First-principles data

When the initial uptake of bis(ethylcyclopentadienyl)ruthenium after the inhibitor 1-hexyne (100 Pa; a layer with a one-molecule gap in each cell wherever it stays) on bare Ru(0001) versus methylated amorphous SiO2 (a model of SiOCH), with 2.8 Si-CH3 and 1.4 OH per nm² (precursor at 10 Pa) is calculated with transition-state theory on optB88-vdW//r²SCAN+rVV10 (no better than guessing on published processes) (remark: r2SCAN+rVV10 missed its lab check on sticking probabilities; first steps on ideal surfaces, not a film's selectivity; one patch of a glass that a learned potential made; the limits are for a further step that takes 1 s or no time; the slab may have a lower form; this approach missed its lab check on selectivity; uptake on Ru(0001) is rough; uptake on SiOCH may be too high), the lower estimate of log10 of the relative uptake rate, Ru(0001) vs. SiOCH, at T = 150 °C is -12.8 and the log10(uptake rate on Ru(0001) / uptake rate on SiOCH) at 150 °C, upper limit is -9.1.